At the level of a collision-limit estimate on ωB97M-V//PBE0-D3(BJ) with Lindemann falloff, the gas-phase reaction CH3C(CH2)CH3 → CH3C(CH2)CH2 + H (remark: not checked against measurements) shows a lg(k_upper / s⁻¹) at 300 °C, 100 Pa of N2 of -16.7.
According to a collision-limit estimate on CCSD(T)//PBE0-D3(BJ) with Lindemann falloff, the gas-phase reaction NiO → Ni + O (remark: not checked against measurements; a large T1 diagnostic; the program warned about an electronic state; a ground state's spin is unsure) has a lg(k_upper / s⁻¹) at 300 °C, 100 Pa of N2 of -28.1.
According to a collision-limit estimate on r2SCAN-D4//PBE0-D3(BJ) with Lindemann falloff, the gas-phase reaction cyclo[CH2CH2CHCHCHCHCHCH] → cyclo[CH2CHCHCHCHCHCHCH] + H (remark: not checked against measurements) has a lg(k_upper / s⁻¹) at 300 °C, 100 Pa of N2 of -2.6.
At the level of a collision-limit estimate on ωB97M-V//PBE0-D3(BJ) with Lindemann falloff, the gas-phase reaction Sc(Me-amd)3 → Sc(CH3NC(CH3)NCH2)(Me-amd)2 + H (Me-amd: N,N'-dimethylacetamidinate) (remark: not checked against measurements) shows a lg(k_upper / s⁻¹) at 300 °C, 100 Pa of N2 of -15.6.
At the level of a collision-limit estimate on CCSD(T)//PBE0-D3(BJ) with Lindemann falloff, the gas-phase reaction Rh(Me-amd)(CO)2 → Rh(Me-amd)(CO) + CO (Me-amd: N,N'-dimethylacetamidinate) (remark: not checked against measurements) shows a lg(k_upper / s⁻¹) at 300 °C, 100 Pa of N2 of -1.1.